{"compound": "CoH(PF3)3 adsorbed on Co(0001)", "method": "rev-vdW-DF2", "remark": "some starts fell apart, so it may be short-lived", "shortest adsorbate-surface Co-Co bond length [Å]": 2.50, "minimum adsorbate–surface H–Co distance [Å]": 1.77, "longest Co–P bond in the adsorbed species [Å]": 2.08, "longest F–P bond in the adsorbed species [Å]": 1.60, "r(Co–H) within the adsorbate [Å]": 1.72}
{"compound": "Co(acac) adsorbed on Al/Co-terminated CoAl(110)", "system": "acac: acetylacetonate", "method": "rev-vdW-DF2", "remark": "the program warned about an electronic state", "shortest adsorbate-surface Co-Co bond length [Å]": 2.24, "minimum adsorbate–surface Co–Al distance [Å]": 2.43, "minimum adsorbate–surface C–Co distance [Å]": 2.02, "minimum adsorbate–surface O–Al distance [Å]": 1.96, "minimum adsorbate–surface O–Co distance [Å]": 1.99, "length of the longest C-C bond within the adsorbed species [Å]": 1.51}